DFT results

According to r²SCAN, CaLaGa3S7 (P21) has an elastic stiffness constant C11 of 92.8 GPa, an elastic stiffness constant C12 of 27.9 GPa, an elastic stiffness constant C13 of 28.4 GPa, an elastic stiffness constant C22 of 90.1 GPa, an elastic stiffness constant C23 of 45.9 GPa and an elastic stiffness constant C33 of 89.1 GPa.